Formula & Space group & System & Method & Remark & Result \\
\hline
oxygen vacancy near the interface of nitridation-treated SiO$_{2}$ on the polar surfaces of 4H-SiC & - & 2.3 Å into the amorphous SiO2 from interface 1, the Si face, (0001), of 4H-SiC against nitrided SiO2, total charge +1, reaction: Si-H-Si → Si-Si + H on a nearby anion & r²SCAN & one path at one site in one model; the products have a lower arrangement; not checked against measurements & reaction energy (final less initial state) 1.55 eV \\
non-crystalline WO$_{3}$ & - & reaction W-O + NH3 → W-NH2 + H-O of one molecule with one W-O bond, lowest value found among bonds of this type & r2SCAN on r2SCAN+rVV10 geometries & the same calculation in r2SCAN+rVV10 missed its lab check on reaction energies; a learned potential made the glass; its cells are open ones, with large voids; the search is unsure in glasses with a metal & reaction energy (from the free gas and the empty glass, negative if favourable) -0.54 eV \\
cubic rhodium metal (Rh) & Fm-3m & Cu_Rh + N_i defect complex, 108-site supercell, pair separation 2.03 Å, 4 common host neighbors, N coordinated by 5 Rh & PBEsol on rescaled r2SCAN geometries & not checked against measurements & binding energy (positive if they attract) 0.149 eV \\
silicon (Si) & - & zinc-cobalt pair (Zn$_\text{Si}$–Co$_\text{i}$), charge 0, spin 1/2, about Cs symmetry, nucleus: Zn with 4 Si at 2.29 to 2.60 Å and 1 Co at 2.40 Å, part of the defect, 2.4 Å from the atom with the most spin & DD-PBE0 on HSE06 geometries & the ground state is unsure; may be spin-contaminated; the sign means little, as η is near 1 & quadrupole coupling eQVzz/h of ⁶⁷Zn 37.9 MHz \\
InMe3 adsorbed on chlorinated α-Al2O3(0001), with 5.1 terminal Cl and 5.1 bridging OH per nm² & - & coverage 0.73 per nm², reacted: split into InC2H6Cl (with Cl from the surface, on Cl) and CH3 (on Al), 1 In-C bond opened & RPBE-D3//r2SCAN+rVV10 & not checked against measurements; other products may be lower & reactive adsorption energy from the gas (negative if exothermic) -0.73 eV \\
cubic scandia & - & fluorine-nitrogen pair (F$_\text{O}$–N$_\text{O}$), q = 0, point group C1 & RPBE at r2SCAN's lattice & - & mean distance from N to 4 Sc neighbours (for the defect's N) 2.072 Å; mean distance from F to 2 Sc neighbours (for the defect's F) 2.179 Å \\
ZrCp(NMe2)3 adsorbed on GaN(0001), with OH on three in four of the top Ga atoms and H2O on the rest & - & adsorbed as the whole molecule, 0.95 per square nanometre & ωB97M-V//r2SCAN+rVV10 & not checked against measurements; the slab has an unscreened polarization field; the surface is metastable, as it has a lower form & adsorption energy (negative if bound) -0.93 eV \\
hexagonal La2O3 & P-3m1 & Si on La's site, net spin 1 μB at charge 0 and 0 μB at charge -1, in a metastable form at charge 0 & HISS + one-dimensional multiphonon theory with HSE06 coupling & one charge is never the lowest (negative U); depends on where the coupling is taken; such values missed their lab check badly, and real capture can be far faster & direct multiphonon capture cross-section at 300 K (electron capture at charge 0) 6.3e-16 cm² \\
alpha-cristobalite SiO$_{2}$ (101) surface carrying 4.9 × 10¹⁴ single silanols/cm² & - & band of the O-C stretch of CH3 bonded to O (the 3rd highest in wavenumber of 3 such; one mode per cell) at the reacting site before the step O-Hf(OMe)3* + H2O → O-Hf(OH)(OMe)2* + MeOH (earlier: Hf(OMe)4 monomer binds at O-H and loses OMe as MeOH), 1.6 nm² per periodic cell & r2SCAN+rVV10 & not checked against measurements & infrared intensity (per cell, field normal to the surface) 1.9 km/mol \\
HfO2 & Pca21 & Al on Hf's site next to a vacancy of O, charge 0, spin 1/2, on the O site with 4 Hf at a mean 2.18 Å, about C1 symmetry, nucleus: Hf with 6 O at 2.03 to 2.22 Å, 3.5 Å from the atom with the most spin & HSE06 & hardly checked against measurements for such a metal; the electron may be partly the host's own; the orbital term is left out, and may be large; the isotropic part lacks core polarization & principal ¹⁷⁷Hf hyperfine value (smallest in size) 94.6 MHz; principal ¹⁷⁷Hf hyperfine value (middle in size) 100 MHz; principal ¹⁷⁷Hf hyperfine value (largest in size) 132 MHz \\
NiSi2 & Fm-3m & Pd on Si's site, rich limits set by the pure elements or spontaneous vacancies, ignoring other compounds & PBEsol on r2SCAN geometries & not checked against measurements; may not be converged with the cell's size & solution energy (Ni-rich, Pd from bulk Pd) -1.59 eV; solution energy (Si-rich, Pd from bulk Pd) -0.91 eV \\
gaseous N(OH) & - & name: hydroxonitrogen & G0W0@ωB97X-D3(BJ)//ωB97X-D3(BJ) & not checked against measurements & binding energy of occupied level 1 (counted from the highest, with levels of like energy grouped) 10.5 eV; binding energy of occupied level 2 (counted from the highest, with levels of like energy grouped) 11.7 eV; binding energy of occupied level 3 (counted from the highest, with levels of like energy grouped) 14.6 eV; binding energy of occupied level 4 (counted from the highest, with levels of like energy grouped) 14.8 eV; binding energy of occupied level 5 (counted from the highest, with levels of like energy grouped) 16.3 eV; binding energy of occupied level 6 (counted from the highest, with levels of like energy grouped) 16.6 eV \\